crystal, case, method, remark, quadrupole coupling C_Q of ¹⁷O [MHz]
reduced-density amorphous InGaZnO₄ (ρ = 4.75 g cm⁻³), "O atom (bonded to 1 Ga and 3 Zn at 1.86 to 2.07 Å), quenched, defect-free, sample ID 4", r2SCAN with semicore states, such values missed their lab check; a learned potential made the glass, -1.55